CH3C(C)CHC(C)CH3(a) → CH3C(C)CH(a) + CH3CC(a) on Ru(0001) precovered with 2.0 × 10¹⁴ CN/cm² (surface cell area 1.02 nm²) was studied in RPBE//rev-vdW-DF2, where its activation barrier from the adsorbed reactant equals 1.43 eV, its reverse activation barrier from the separately adsorbed products equals 1.02 eV and its energy of the transition state less that on the clean surface, both relative to the gas equals 0.09 eV. the solution-phase reaction H3PO4 + SiH3(OH) → H2O + P(O)(OH)2(OSiH3) (solvent: water) (non-ionized species at 1 mol·L⁻¹ in pure water, solvent not modeled explicitly) was studied in LC-ωPBE-D3(BJ)/SMD//B3LYP-D4 (remark: checked against only a few measurements), where its Gibbs energy of reaction at 25 °C equals 0.1 kJ/mol. A Bi atom occupying a Si lattice site (Bi_Si) in zincblende Ge0.5Si0.5 (ordered structure, +1 charge state) was studied in HSE06 (remark: from a small supercell, whose images affect the defect strongly), where its on-site force constant of Bi (in any direction) equals 11.9 eV/Å². Within PBE0-D3(BJ), gaseous [BiCl3]2 is found to have a shortest Bi-Cl distance (centre to ligand) of 2.425 Å, a longest Bi-Cl distance (centre to ligand) of 3.155 Å, an intrinsic atomic orbital charge on the central Bi of 1.17 e, a Bader charge on the central Bi of 1.62 e and a distance between the two central atoms of 4.031 Å.